First-principles data

We ran an optimally tuned hybrid (PBE-based) on Li₂Ba₂Se₃ [R3̄m] and found that its optimally tuned short-range exact-exchange fraction is 38.2 % and its Wannier spread Ω of the orbital used for tuning is 2.89 Å².

We ran an optimally tuned hybrid (PBE-based) on Cs₂SnAs₂ [Ibam] and found that its optimally tuned short-range exact-exchange fraction is 24.9 % and its Wannier spread Ω of the orbital used for tuning is 3.84 Å².

We ran an optimally tuned hybrid (PBE-based) on RbLuZnSe₃ [Cmcm] and found that its optimally tuned short-range exact-exchange fraction is 38.1 % and its Wannier spread Ω of the orbital used for tuning is 2.42 Å².

When SrB₂O₄ [Pbcn] is calculated with an optimally tuned hybrid (PBE-based), the optimally tuned short-range exact-exchange fraction is 36.4 % and the Wannier spread Ω of the orbital used for tuning is 1.11 Å².